We ran PBE+D3(BJ) on a sheet of 3R-MoSSe [R3m] (4 layers) (remark: doubtful) and found that its work function is 5.75 eV.

When the (100) face of Fe2CoNi [Imm2] (6.2-Å-thick slab) is calculated with LDA, the work function is 4.24 eV.

When the (110) face of Ta2MoCo [Fm-3m] (4.5-Å-thick slab) is calculated with LDA, the work function is 4.31 eV.

When the (10-10) face of hexagonal Ni2P (5.0-Å-thick slab) is calculated with r²SCAN, the work function is 4.92 eV.